DFT results

compound  symmetry  method  incompressibility [GPa]
Al3 Ru1  P4_2/mnm, tetragonal  DFT-r2SCAN  123
K2 Se2 Te1  Cmc2_1, orthorhombic  r2SCAN+rVV10  20
Mo1 V1  Pm-3m, cubic  DFT-PBEsol  246
Lu2MoFe3  R-3m  DFT-PBEsol  142